First-principles data

r2SCAN run on Ga₅In₂Sb₇ [P1, #1], S_Sb center (site 5 of 7), 1 in every 14 substituted finished: unit cell dimension a = 4.424 Å, b-axis lattice constant = 7.621 Å, length of lattice vector c = 13.20 Å, average bond length at the dopant site (4 nearest neighbors) = 2.536 Å, relative change in volume per atom = -0.939 %
r2SCAN run on Al₂Ga₆AsSb₇ [Cm, #8], Sn_Sb center (site 2 of 7), doped with 14.3% tin finished: unit cell dimension a = 29.48 Å, b-axis lattice constant = 4.259 Å, length of lattice vector c = 7.407 Å, average bond length at the dopant site (4 nearest neighbors) = 2.648 Å, relative change in volume per atom = -0.048 %
r2SCAN run on Mn₄As₆S₃ [R3m, #160], Ge_As center (site 2 of 4), 1 in every 12 substituted finished: unit cell dimension a = 6.772 Å, length of lattice vector c = 16.52 Å, average bond length at the dopant site (4 nearest neighbors) = 2.392 Å, relative change in volume per atom = -0.218 %
PBEsol run on rhombohedral CaUO₄ finished: unit cell dimension a = 3.847 Å, length of lattice vector c = 17.56 Å; vs experimental value: a = 3.88, c = 17.5 Å
PBEsol run on RbPt2S3 [R-3m] finished: unit cell dimension a = 7.088 Å, length of lattice vector c = 19.86 Å
r2SCAN run on HfCo₂Si₂ [I4/mmm, #139], Ag_Co center, 1 in every 10 substituted finished: unit cell dimension a = 3.721 Å, length of lattice vector c = 9.684 Å, average bond length at the dopant site (4 nearest neighbors) = 2.385 Å, relative change in volume per atom = 2.631 %
r2SCAN run on InPt₂Sc [P4/mmm, #123] finished: unit cell dimension a = 3.456 Å, length of lattice vector c = 5.911 Å, ρ = 12.94 g/cm^3, average nearest-neighbour interatomic distance = 2.853 Å, shortest interatomic distance = 2.850 Å
r2SCAN run on Sn₃AuCa₃Ge₂ [P31m, #157] finished: unit cell dimension a = 7.590 Å, length of lattice vector c = 4.440 Å
r2SCAN run on Ti2TaNbN4 [I4/mmm], S substituting for N (next to 1 Nb, 1 Ta and 4 Ti), 1 in 20 finished: unit cell dimension a = 4.366 Å, length of lattice vector c = 8.741 Å, average bond length at the dopant site (6 nearest neighbors) = 2.424 Å, relative change in volume per atom = 2.807 %
PBEsol run on Sc3Ti2TaN6 [C2/m], W substituting for Ti, 1 in 6 finished: unit cell dimension a = 5.308 Å, b-axis lattice constant = 9.197 Å, length of lattice vector c = 5.360 Å, average bond length at the dopant site (6 nearest neighbors) = 2.175 Å, relative change in volume per atom = 0.131 %
r2SCAN run on wurtz-stannite Cu₂MgSiS₄, Be_Si center, 1 in every 4 substituted finished: unit cell dimension a = 7.462 Å, b-axis lattice constant = 6.422 Å, length of lattice vector c = 6.181 Å, average bond length at the dopant site (4 nearest neighbors) = 2.106 Å, relative change in volume per atom = -0.642 %
HSE06 run on CaIrO3-type MgGeO₃, Ru_Ge center, 1 in every 6 substituted finished: unit cell dimension a = 2.834 Å, b-axis lattice constant = 9.338 Å, length of lattice vector c = 6.969 Å, average bond length at the dopant site (6 nearest neighbors) = 1.976 Å, relative change in volume per atom = 1.682 %